Simulation summary

monoclinic HfO2 in P21/c, vacancy of O, charge +1, spin 1/2, on the O site with 3 Hf at a mean 2.08 Å, about C1 symmetry, nucleus: Hf with 6 O at 2.03 to 2.22 Å, 3.44 Å from the atom with the most spin by HSE06 (remark: hardly checked against measurements for such a metal; the orbital term is left out, and may be large; the isotropic part lacks core polarization) => isotropic hyperfine coupling constant of ¹⁷⁷Hf 60.7 MHz, dipolar ¹⁷⁷Hf hyperfine coupling constant T (A∥ = a_iso + 2T) 8.93 MHz